Lu-doped antipolar orthorhombic Pbca Hf0.5Zr0.5O2 with 6.25% Lu on the cation sites and 1.56% charge-compensating O vacancies on the O sites, film constrained in plane to the (111) net of the polar phase, biaxially strained by 0%, own lowest-energy orientation, alloy modeled by one Hf15Zr15Lu2O63 SQS / PBEsol (remark: not checked against measurements) / film energy relative to the polar orthorhombic phase (Pca2_1) film: -10.8 meV per formula unit
Y-doped antipolar orthorhombic Pbca HfO2 with 6.25% Y on the cation sites and 1.56% charge-compensating O vacancies on the O sites, film constrained in plane to the (001) net of the polar phase, biaxially strained by +1%, own lowest-energy orientation, alloy modeled by one Hf30Y2O63 SQS / r2SCAN+rVV10 (remark: not checked against measurements) / film energy relative to the polar orthorhombic phase (Pca2_1) film: -18.0 meV per formula unit
monoclinic P21/c ZrO2 with 6.25% cation-site Nd doping and 1.56% of O sites vacant for charge compensation, film constrained in plane to the (001) net of the polar phase, biaxially strained by -2%, own lowest-energy orientation, alloy modeled by one Zr30Nd2O63 SQS / r2SCAN+rVV10 (remark: not checked against measurements) / film energy relative to the polar orthorhombic phase (Pca2_1) film: -4.7 meV per formula unit
polar orthorhombic (Pca21) HfO2 with La on 6.25% of the cation sites and compensating vacancies on 1.56% of the O sites, film constrained in plane to the (001) net of the polar phase, biaxially strained by -1%, own lowest-energy orientation, alloy modeled by one Hf30La2O63 SQS / HSE06 on r2SCAN+rVV10 geometries (remark: not checked against measurements) / film energy relative to the polar orthorhombic phase (Pca2_1) film: 0.0 meV per formula unit
Sr-doped antipolar orthorhombic Pbca ZrO2 with 6.25% Sr on the cation sites and 3.12% charge-compensating O vacancies on the O sites, film constrained in plane to the (111) net of the polar phase, biaxially strained by 0%, own lowest-energy orientation, alloy modeled by one Zr30Sr2O62 SQS / r2SCAN+rVV10 (remark: not checked against measurements) / film energy relative to the polar orthorhombic phase (Pca2_1) film: -20.9 meV per formula unit
antipolar o-HfO2 (Pbca) with Ce substituted at 12.5% of the cation sites, film constrained in plane to the (001) net of the polar phase, biaxially strained by +2%, own lowest-energy orientation, alloy modeled by one Hf28Ce4O64 SQS / r2SCAN+rVV10 (remark: not checked against measurements) / film energy relative to the polar orthorhombic phase (Pca2_1) film: -15.2 meV per formula unit
yttrium and niobium co-doped tetragonal-phase HfO2 (P42/nmc), at 6.25% and 6.25% of cation sites, respectively, film constrained in plane to the (001) net of the polar phase, biaxially strained by -2%, own lowest-energy orientation, alloy modeled by one Hf28Y2Nb2O64 SQS / r²SCAN (remark: the same calculation in r2SCAN+rVV10 missed its lab check; the tetragonal cell is distorted, and is tetragonal only on average) / film energy relative to the polar orthorhombic phase (Pca2_1) film: 30.7 meV per formula unit
Ba-doped tetragonal (P42/nmc) Hf0.5Zr0.5O2 with Ba on 6.25% of cation sites and compensating vacancies on 3.12% of O sites, film constrained in plane to the (001) net of the polar phase, biaxially strained by 0%, own lowest-energy orientation, alloy modeled by one Hf15Zr15Ba2O62 SQS / PBEsol (remark: the same calculation in r2SCAN+rVV10 missed its lab check; the tetragonal cell is distorted, and is tetragonal only on average) / film energy relative to the polar orthorhombic phase (Pca2_1) film: 8.4 meV per formula unit
tetragonal-phase ZrO2 with space group P42/nmc, epitaxially strained to the (011) plane of the polar phase at +3% biaxial strain, in its own lowest-energy orientation / LDA (remark: the same calculation in r2SCAN+rVV10 missed its lab check; the tetragonal cell is distorted, and is tetragonal only on average) / film energy relative to the polar orthorhombic phase (Pca2_1) film: 32.9 meV per formula unit
Lu-doped tetragonal (P42/nmc) ZrO2 with Lu on 6.25% of cation sites and compensating vacancies on 1.56% of O sites, film constrained in plane to the (111) net of the polar phase, biaxially strained by +2%, own lowest-energy orientation, alloy modeled by one Zr30Lu2O63 SQS / HSE06 on r2SCAN+rVV10 geometries (remark: the same calculation in r2SCAN+rVV10 missed its lab check) / film energy relative to the polar orthorhombic phase (Pca2_1) film: 1.9 meV per formula unit
polar orthorhombic (Pca21) ZrO2 with La on 6.25% of the cation sites and compensating vacancies on 1.56% of the O sites, film constrained in plane to the (111) net of the polar phase, biaxially strained by -1%, own lowest-energy orientation, alloy modeled by one Zr30La2O63 SQS / PBEsol (remark: not checked against measurements) / film energy relative to the polar orthorhombic phase (Pca2_1) film: 0.0 meV per formula unit
monoclinic P21/c ZrO2 with 12.5% cation-site Sc doping and 3.12% of O sites vacant for charge compensation, film constrained in plane to the (001) net of the polar phase, biaxially strained by 0%, own lowest-energy orientation, alloy modeled by one Zr28Sc4O62 SQS / HSE06 on r2SCAN+rVV10 geometries (remark: not checked against measurements) / film energy relative to the polar orthorhombic phase (Pca2_1) film: -46.5 meV per formula unit